1. cubic Sr2GaSbO6 (#225): r²SCAN mean Bader charge (Sr) 1.63 e, mean Bader charge (Ga) 2.08 e, mean Bader charge (Sb) 3.10 e, mean Bader charge (O) -1.41 e
2. monoclinic Cs2TlMo3F12 (#12): r2SCAN+U mean Bader charge (Cs) 0.94 e, mean Bader charge (Tl) 0.89 e, mean Bader charge (Mo) 2.18 e, mean Bader charge (F) -0.78 e
3. tetragonal Nb5Cu (#123): r²SCAN mean Bader charge (Nb) 0.18 e, mean Bader charge (Cu) -0.89 e
4. rhombohedral ordered NaIn0.75Al0.25Se2 (#166): r²SCAN mean Bader charge (Na) 0.86 e, mean Bader charge (In) 1.28 e, mean Bader charge (Al) 2.19 e, mean Bader charge (Se) -1.18 e
5. Fr2MnF6 (Fm-3m): r2SCAN+U mean Bader charge (Fr) 0.96 e, mean Bader charge (Mn) 2.25 e, mean Bader charge (F) -0.70 e
6. Mo4Fe2N (Fd-3m): r²SCAN mean Bader charge (Mo) 0.49 e, mean Bader charge (Fe) -0.18 e, mean Bader charge (N) -1.58 e
7. C15 LaRh2: r²SCAN mean Bader charge (La) 1.36 e, mean Bader charge (Rh) -0.68 e
8. monoclinic TlCdMnCl5 (#15): r2SCAN+U+rVV10 mean Bader charge (Tl) 0.78 e, mean Bader charge (Cd) 1.24 e, mean Bader charge (Mn) 1.42 e, mean Bader charge (Cl) -0.69 e
9. orthorhombic Ba3Pd3Sn (#63): r²SCAN mean Bader charge (Ba) 1.15 e, mean Bader charge (Pd) -0.99 e, mean Bader charge (Sn) -0.49 e
10. tetragonal Ti4Zn3In (#123): r²SCAN mean Bader charge (Ti) 0.97 e, mean Bader charge (Zn) -0.98 e, mean Bader charge (In) -0.94 e
11. face-centered cubic Kr: r2SCAN+rVV10 mean Bader charge (Kr) 0.00 e
12. monoclinic AuCl3 (#14): r2SCAN+rVV10 mean Bader charge (Au) 0.85 e, mean Bader charge (Cl) -0.28 e
13. trigonal RbInThCl6 (#163): r2SCAN+rVV10 mean Bader charge (Rb) 0.88 e, mean Bader charge (In) 0.85 e, mean Bader charge (Th) 2.61 e, mean Bader charge (Cl) -0.72 e
14. CaCu3Sn4O12 (Im-3): r²SCAN mean Bader charge (Ca) 1.62 e, mean Bader charge (Cu) 1.19 e, mean Bader charge (Sn) 2.60 e, mean Bader charge (O) -1.30 e
15. RaIr4S8 (C2/m): r²SCAN mean Bader charge (Ra) 1.51 e, mean Bader charge (Ir) 0.61 e, mean Bader charge (S) -0.49 e
16. triclinic CrSn2O5 (#2): r2SCAN+U mean Bader charge (Cr) 1.58 e, mean Bader charge (Sn) 2.50 e, mean Bader charge (O) -1.32 e